A complex of a H interstitial and a Ga-site vacancy (H_i–V_Ga) in ZB GaAs (charge 0, spin 1, about Cs symmetry, nucleus: As with 3 Ga at 2.44 to 2.46 Å, with the most spin, mean of 2 alike) was studied in HSE06 (remark: the ground state is unsure; the isotropic part lacks core polarization; in a test radical the isotropic part was over 25% off the all-electron value), where its ⁷⁵As isotropic hyperfine coupling constant a_iso equals 157 MHz and its ⁷⁵As anisotropic hyperfine constant b (A∥ = a + 2b) equals 74.8 MHz.

Within r2SCAN on HSE06 geometries, a complex of Si-site As and Si-site Al (As_Si–Al_Si) in α-quartz SiO2 (charge +1, spin 1/2, about C1 symmetry, nucleus: As with 4 O at 1.65 to 1.68 Å, part of the defect, 4.05 Å from the atom with the most spin) (remark: HSE06, which gave the structure, may spread the hole too far; the isotropic part lacks core polarization; in a test radical the isotropic part was over 25% off the all-electron value) is found to have a ⁷⁵As isotropic hyperfine coupling constant a_iso of -1.68 MHz and a ⁷⁵As anisotropic hyperfine constant b (A∥ = a + 2b) of 0.12 MHz.